rock-salt lithium hydride by vdW-DF2 → bulk modulus B0 35 GPa; vs observed: bulk modulus = 32.35 GPa (single crystal, 298 K, 7Li isotope, adiabatic)